Q: What does r2SCAN+rVV10 give for Ca₂TlAsTe₄ (Cm)?
A: The frequency of the lowest Γ-point optical mode is 34 cm⁻¹ and the maximum zone-center phonon frequency with LO-TO splitting is 205 cm⁻¹.

Q: What does r2SCAN+rVV10 give for KNaLuF5 (C2221)?
A: The frequency of the lowest Γ-point optical mode is 47 cm⁻¹ and the maximum zone-center phonon frequency with LO-TO splitting is 490 cm⁻¹.

Task: estimate the r²SCAN result for AuYSi (P6₃/mmc).
Answer: N(EF) 0.437 per eV per atom

Q: What does r²SCAN give for Sn₃Y₄ (I4̄3d)?
A: The density ρ is 5.87 g/cm³, the decomposition energy ΔEd (compound minus competing phases) is -2 meV atom⁻¹, the cohesive energy of the solid is 4.63 eV per atom and the N(EF) is 0.10 per eV per atom.

Q: What does GGA-PBEsol give for Cu₃Ba₂KP₃ (P6̄m2) (wavelength: 633, thickness: 10)?
A: The lowest of the three principal plasma energies is 0.11 eV, the R(633 nm) is 32 %, the plasmonic FOM (−Re ε/Im ε) at 633 nm is 0.00, the L* is 59, the a* (CIE 1976 L*a*b*) is 7 and the b* color value (+ yellow, − blue) is -2.

Q: What does r2SCAN+rVV10 give for K2F3 (I4/mmm)?
A: The V/N is 18.0 Å³/atom.

Task: estimate the HSE result for HfZrO2Se2 (P21).
Answer: theoretical smallest valence-to-conduction band separation at the same k-point 3.71 eV

Q: What does r²SCAN give for B2 ZnYb (Pm3̄m)?
A: The r2SCAN square-wire resistivity ρ (w = 8 nm, T = 300 K) is 22.6 μΩ-cm.

Task: estimate the Boltzmann equation in PET-MAD, on a structure that the potential relaxed and DFT didn't result for wolframite-type TaScO₄ (P2/c) (temperature: 300).
Answer: wave-like tunneling fraction of κL at 300 K from the Boltzmann transport equation with a machine learning potential 5 %, τ_4ph⁻¹/τ_tot⁻¹ for heat-carrying phonons at T = 300 K (machine-learned potential, Boltzmann equation) 4 % and Λ at κ_cum/κL = 0.5 (MLP-based phonon BTE, 300 K) 31.8 nm

Q: What does r²SCAN give for CuNb₃TiGe (C2)?
A: The theoretical band gap is 0.00 eV.

Task: estimate the r²SCAN result for NbSbO₄ (Cc).
Answer: formation energy -2.30 eV per atom

Q: What does r²SCAN give for SnCaTeO₆ (P312)?
A: The V/N is 13.4 Å³/atom.

Task: estimate the r²SCAN result for MoNbCsO₆ (Cc).
Answer: high-frequency dielectric constant 4.62, frequency of the lowest Γ-point optical mode 40 cm⁻¹, maximum zone-center phonon frequency with LO-TO splitting 948 cm⁻¹ and average polar-mode frequency ⟨ω⟩ 96 cm⁻¹

Task: estimate the r²SCAN result for LiGe₂N₃ (Cmc2₁).
Answer: density ρ 4.86 g/cm³ and cohesive energy of the solid 4.40 eV per atom

Task: estimate the r2SCAN, at 0 K, by one route result for VTaO₅ (Pnma).
Answer: spontaneous polarisation 0.0 μC/cm2

Task: estimate the GGA-PBE result for AlCa₃N (P6₃/mmc).
Answer: magnetic moment per atom 0.00 μB per atom